r2SCAN+D4 predicts that tetragonal Zr3Te2 (I4/mmm) has a hyperbolic bandwidth of 0.00 eV, a C* (CIE L*C*h) of 4, a lightness in CIE L*a*b* colour space of 68, an a* (+ red, − green) of -2, a CIE b* of -4 and a smallest eigenvalue of the plasma frequency tensor of 1.00 eV.

r2SCAN+rVV10 gives hexagonal Ba2SrCl6 (P-62m) an E_compound − E_competing phases of -4 meV/atom.

r2SCAN+rVV10, from the optical spectrum gives orthorhombic CaNiSi (Pnma) a conduction-electron plasma energy of 3.66 eV.

PBEsol against the same mixture predicts that trigonal NaCaScF6 (P3) (compare: mixture) has a PBEsol energy relative to the mixture of competing phases of 37 meV/atom.

r2SCAN+rVV10 gives Cs2AgSbI6 (Fm-3m) a mean atomic volume of 42.2 A^3/atom.

PBEsol, from the optical spectrum gives tetragonal Ti4Pt3 (P4/mmm) (wavelength: 633, thickness: 10) a conduction-electron plasma energy of 3.54 eV.

DFT (PBE) gives MgSb2O6 (P-31m) a calculated density of 5.51 g/cm3, an E_compound − E_competing phases of 51 meV/atom and an atomization energy per atom of 4.50 eV/atom. Experimentally, MgSb2O6 (bystromite, P42/mnm) has a density of 5.7 g/cm³.

DFT (r2SCAN) predicts that tetragonal Cu3Tl2Ga8Pb2 (I4/mmm) (non-spin-polarized) has an E_f of -0.03 eV/atom.